Simulation summary

rSCAN run on trigonal cesium copper sulfide (CsCu3S2) in P-3m1 finished: calculated band gap = 1.9 eV
DSH run on 15R-zinc sulphide, -3% uniaxial strain parallel to [1-100] finished: calculated band gap = 4.0 eV [experiment: unstrained ZnS (phase not stated): band gap = 3.68 eV (300 K)]
HSE06 run on Nb (niobium), ε_biax = +2% in the (001) plane, all other strains zero finished: density of states within about 0.2 eV of the Fermi level = 1.300 states/eV per atom, mean Fermi velocity = 6.437 10⁵ m/s
HSE06+D3 run on monoclinic Hf2SSe5Zr in Cm, ε_biax = +1% in the (001) plane finished: lowest optical phonon at the zone centre (negative if imaginary) = 56.29 cm⁻¹
TASK run on tetragonal rubidium lithium zinc selenide (RbLiZnSe2) in I-4m2 finished: mean electron effective mass = 0.29 electron masses
HSE06 run on low-pressure magnesium boron nitride, ε_biax = +0.75% in the (0001) plane (remark: without LO-TO splitting) finished: highest zone-center phonon frequency = 1868 cm⁻¹
HSEsol run on orthorhombic VSn intermetallic in Cmmm finished: density of states within about 0.4 eV of the Fermi level = 0.470 states/eV per atom
r2SCAN run on cubic cadmium copper silicide (CdCuSi) in F-43m finished: formation energy = 0.3 eV per atom
LDA run on rhombohedral CsF3Ge in R3c finished: calculated band gap = 4.2 eV
DSH run on monoclinic magnesium hafnium zirconium nitride (Mg2HfZrN4) in P2/m, ε_biax = +3.6% in the (010) plane, all other strains zero finished: calculated band gap = 2.2 eV
HSE06 run on orthorhombic sodium platinum selenide (Na2PtSe2) in Cmc21, +2.4% uniaxial deformation along [010], cell otherwise fixed finished: mean distance to the nearest neighbour = 2.689 Å, shortest distance from Pt to its first shell of neighbours = 2.472 Å, longest distance from Pt to its first shell of neighbours = 2.475 Å
PBEsol run on Mg2PdO4 in Cmmm finished: formation energy = -1.8 eV per atom
r2SCAN run on rhombohedral LaPdCu2 intermetallic in R3m finished: lowest optical phonon at the zone centre (negative if imaginary) = 70.14 cm⁻¹
LDA run on trigonal B2GaSb3 in P3m1 finished: volume = 21 Å³ per atom
LDA+SOC run on orthorhombic CPbSi4 in Imm2 (remark: doubtful: it includes the strain energy of another functional's geometry) finished: formation energy = 0.5 eV per atom
r2SCAN run on trigonal Al3As2Sb in P3m1, under 2 GPa finished: volume = 24 Å³ per atom
PBEsol run on orthorhombic titanium lead germanide (Ti8PbGe3) in Imm2 finished: lowest optical phonon at the zone centre (negative if imaginary) = 90.36 cm⁻¹
r2SCAN run on rhombohedral Cd3Mg2SSe4 in R3m, ε_biax = +0.75% in the (0001) plane (remark: without LO-TO splitting) finished: highest zone-center phonon frequency = 327 cm⁻¹
r²SCAN+SOC run on trigonal Mg2Y2LuIn intermetallic in P-3m1, ε_biax = +1.5% in the (0001) plane, all other strains zero finished: calculated band gap = 0.0 eV
optB88-vdW run on Ta3In3Al2 in P-62m (remark: doubtful: it includes the strain energy of another functional's geometry) finished: formation energy = 0.2 eV per atom
PBEsol run on Y2Se3 in C2/m, +1.5% biaxial strain in the (001) plane finished: volume = 28 Å³ per atom
PBEsol run on tetragonal cesium gold iodide (Cs5AuI4) in I4/mmm finished: elastic constant C13 = 2.42 GPa, elastic constant C33 = 24.62 GPa, elastic constant C44 = 2.14 GPa, Poisson's ratio (Hill average) = 0.305, longitudinal speed of sound in a polycrystal = 1.937 km/s, transverse speed of sound in a polycrystal = 1.026 km/s
MACE-MPA-0 (machine-learned potential) run on monoclinic CdCu2SSnTe3 in Cm finished: formation energy = -0.3 eV per atom
rev-vdW-DF2 run on AgHg2InSe4 in I-42m, -1% biaxial strain in the (001) plane finished: volume = 30 Å³ per atom
LDA run on monoclinic lead silicide (Pb5Si3) in Pm finished: density of states within about 0.2 eV of the Fermi level = 0.214 states/eV per atom
PBEsol run on Lu4Se3O4 in Amm2 (remark: doubtful) finished: mean electronic relative permittivity = 14.12, long-wavelength refractive index (mean over directions) = 3.757
HSE06 run on tetragonal cadmium indium tin arsenide (CdIn2SnAs4) in I-42m finished: volume = 28 Å³ per atom
PET-OMat-S (machine-learned potential) run on cubic barium thallium tantalum oxide (Ba2TlTaO6) in Fm-3m, -0.8% uniaxial strain parallel to [001] finished: lowest optical phonon at the zone centre (negative if imaginary) = -94.43 cm⁻¹
r2SCAN run on hexagonal Mg3Ir2RhIn3 intermetallic in P-62m finished: formation energy = -0.3 eV per atom
AM05 run on orthorhombic F5KNaORbTi in Imm2 finished: volume = 15 Å³ per atom
r2SCAN run on tetragonal tantalum copper germanide (TaCuGe) in P4/nmm finished: resistivity times mean free path, ρλ (along c) = 33.69 10⁻¹⁶ Ω m²
HSE06 run on cubic VMo intermetallic in Pm-3m (remark: without LO-TO splitting) finished: highest zone-center phonon frequency = 307 cm⁻¹